Computed values

KCsS2 (Imm2); r2SCAN; effective mass of electrons: 0.72 m0